DFT results

At the TASK level, defect complex of an oxygen vacancy and an added sulfur atom near the a-HfO2/a-In2O3 heterointerface (2.0 Å into the amorphous HfO2 from interface 1) (remark: one site in one model; one charge is only metastable; the same calculation in HSE06 missed its lab check) shows a transition level above valence band of amorphous In2O3 (+4/+3) of 2.09 eV.